At the r2SCAN+U level, Na2Ni(SeO4)2 (P-1, no. 2) shows an E_above_hull of 29 meV atom⁻¹ and a mass density of 3.70 g cm⁻³.

At the r²SCAN level, V6CoIr (Pm-3, no. 200) shows an E_f of -0.35 eV atom⁻¹.

At the r²SCAN level, Sr2LaAu3 (Cmmm) shows an interband imaginary permittivity ε″ at 0.5 eV of 68, an interband imaginary permittivity ε″ at 0.75 eV of 37, an interband imaginary permittivity ε″ at 1 eV of 21, an interband imaginary permittivity ε″ at 1.25 eV of 13, an interband imaginary permittivity ε″ at 1.5 eV of 8.5 and an interband imaginary permittivity ε″ at 2 eV of 7.0.

At the r²SCAN level, La3W2N6 (I4/mmm, no. 139) (remark: elastically unstable) shows a mass density of 8.99 g cm⁻³.

At the r2SCAN shifted to the HSE06 gap level, RbTl2SbO4 (Cm) shows a zero-frequency electronic refractive index of 2.00, an ε_inf of 3.99, a n(589 nm) of 2.09, a Δn(λ → ∞) of 0.060, a 589 nm birefringence of 0.080 and an Abbe's number of 13.

According to r2SCAN+rVV10, RbNaAsH (P3m1, no. 156) has an energy separation ΔE to the next valence band of 0.00 eV.

According to r²SCAN, Hf2Fe5AlB2 (P4/mbm, no. 127) has a mean net atomic charge of Hf from Bader analysis of 1.60 e, a mean net atomic charge of Fe from Bader analysis of -0.56 e, a mean net atomic charge of Al from Bader analysis of 1.33 e and a mean net atomic charge of B from Bader analysis of -0.87 e.

At the r²SCAN level, Mg4VPd15 (P4/mmm, no. 123) (remark: metallic, and in good metals electrons carry most of the heat) shows a K/μ of 3.11, a longitudinal acoustic velocity of 4.72 km s⁻¹, a S-wave velocity V_S of 2.24 km s⁻¹, an average sound speed v_avg of 2.52 km s⁻¹, a Θ_D of 304 K and a minimum phonon thermal conductivity of 0.84 W/mK.

At the r²SCAN level, La2MnRh3Ge4 (P-4m2) shows a magnitude of the Mn quadrupole coupling constant of 4.03 MHz and a highest Mn NQR frequency of 1.21 MHz.

According to HSE06, FePtSnO6 (P42nm, no. 102) has a calculated direct gap E_g^dir of 0.94 eV.

According to r²SCAN, PuS (R-3m, no. 166) has a ρλ along the worst axis of 247 ×10⁻¹⁶ Ω m².

At the r2SCAN+rVV10 level, YBi2 (Pnma) shows an avg. Im ε_inter for λ from 800 to 2500 nm of 30.